barium bismuth oxide Ba₃Bi₂O (space group Pbam) / r2SCAN+rVV10 / electron m* (∥ b) 0.28 mₑ / a-axis electron effective mass 1.1 mₑ / electron effective mass along the c axis 1.1 mₑ
Fe-Ru compound FeRu₃ (space group Pmmn) / r2SCAN / maximum integrated spin magnetization within an atomic sphere 2.75 Bohr magnetons
sodium calcium niobium fluoride Na₂CaNbF₈ (space group I4̄m2) / HSE06 / computed minimum direct band gap 2.19 eV
indium trichloride (space group R3̄) / r2SCAN+rVV10 / electron band mass 0.57 mₑ
barium neodymium manganese oxide BaNdMn₂O₅ (space group P4/mmm) / r2SCAN+U / elastic stiffness constant C11 264 GPa / elastic stiffness constant C12 141 GPa / elastic stiffness constant C13 62.0 GPa / elastic stiffness constant C33 181 GPa / elastic stiffness constant C44 61.4 GPa / elastic stiffness constant C66 114 GPa
CsMgCrF6 (space group P312) / r2SCAN+U / electron effective mass in the ab plane 14 mₑ
YSc3 (space group Imm2) / r2SCAN / absorption cross section per particle volume (C_abs/V) for a small sphere immersed in water, 400 to 700 nm 19 μm²/μm³ / absorption cross section per particle volume (C_abs/V) for a small sphere immersed in water, 700 to 1350 nm 5.8 μm²/μm³
barium rhodium silicide BaRh₂Si₉ (space group C2/c) / r2SCAN / elastic stiffness constant C46 -5.5 GPa